Calculated properties

1. ScRh2Sb2 [Pmmn]: DFT (r2SCAN) nearest-neighbour bond length d(Sc–Rh) 2.61 angstrom, nearest-neighbour bond length d(Rh–Sb) 2.69 angstrom
2. Zr6AsS2 [Pnnm]: DFT (r2SCAN) nearest-neighbour bond length d(Zr–S) 2.62 angstrom, nearest-neighbour bond length d(Zr–As) 2.71 angstrom
3. Sc2Pd3Au3 [R32]: DFT (r2SCAN) nearest-neighbour bond length d(Pd–Au) 2.63 angstrom, nearest-neighbour bond length d(Sc–Pd) 2.84 angstrom
4. Tl2BiSbSe4 [Imma]: r2SCAN+rVV10 nearest-neighbour bond length d(Sb–Se) 2.92 angstrom, nearest-neighbour bond length d(Bi–Se) 2.96 angstrom, nearest-neighbour bond length d(Tl–Se) 3.16 angstrom
5. Sc3Mg2Zr2 [Cmmm]: DFT (r2SCAN) first-neighbor distance r(Zr–Zr) 2.75 angstrom, first-neighbor distance r(Mg–Mg) 3.12 angstrom, first-neighbor distance r(Sc–Sc) 3.14 angstrom
6. SrGeS3 [C2/m]: r2SCAN+rVV10 nearest-neighbour bond length d(Ge–S) 2.16 angstrom, nearest-neighbour bond length d(Sr–S) 3.07 angstrom
7. BaIr2Al9 [P6/mmm]: DFT (r2SCAN) nearest-neighbour bond length d(Ir–Al) 2.35 angstrom, nearest-neighbour bond length d(Ba–Al) 3.63 angstrom
8. RbCdCrBr6 [P312]: r2SCAN+U+rVV10 nearest-neighbour bond length d(Cr–Br) 2.53 angstrom, nearest-neighbour bond length d(Cd–Br) 2.76 angstrom, nearest-neighbour bond length d(Rb–Br) 3.37 angstrom